Simulation summary

rev-vdW-DF2 run on 2×1-reconstructed (100) face of silicon with each row consisting of identically oriented NH2–Si–Si–H dimers, band of the N-H stretch of weakly hydrogen-bonded NH bonded to two Si (one mode per cell) at the reacting site after the step N-H* + SiMe3(NMe2) → N-SiMe3* + HNMe2, cell covering 1.2 square nanometres (remark: the product may have lower forms) finished: harmonic vibrational frequency = 3240 1/cm
DFT (PBEsol) run on α-cristobalite SiO2(101) with 4.9 single silanols per nm², band of the Si-O stretch of OH bonded to Si (mixed with the bend of OH bonded to Si; motion of the slab's own bonds; the lower in wavenumber of 2 such; 7 modes per cell), 1.6 nm² cell (remark: such values missed their lab check in r2SCAN+rVV10) finished: intensity-weighted average harmonic wavenumber = 876 1/cm
rev-vdW-DF2 run on β-Si3N4(0001) with 6.0 NH2 and 6.0 NH per nm², band of the scissor of NH2 bonded to Hf and Si (the higher in wavenumber of 2 such; one mode per cell) at the reacting site after the step N-H* + Hf(OMe)4 → N-Hf(OMe)3* + MeOH, 1.5 nm² cell (remark: such values missed their lab check in r2SCAN+rVV10; the product may have lower forms) finished: harmonic vibrational frequency = 1544 1/cm